Simulation summary

According to r2SCAN ΔSCF on r2SCAN+rVV10 geometries, a surface O atom (bonded to H and Ga; donating an H bond to O; level with the surface's top heavy atom) of OH-terminated amorphous InGaZnO4 (6.9 OH nm⁻²) (remark: its lab check passed, but had no case like this; one small patch, and a learned potential made the glass; the surface is metastable, as it has a lower form) has an O 1s binding energy (referenced to the vacuum level, calibrated to one measured line) of 536.09 eV, an E_B(O 1s) − E_B(substrate O 1s) of 1.55 eV, an initial-state term of ΔE_B(O 1s) relative to the substrate line of -0.08 eV and a screening component of the substrate-referenced oxygen 1s binding-energy shift of 1.63 eV.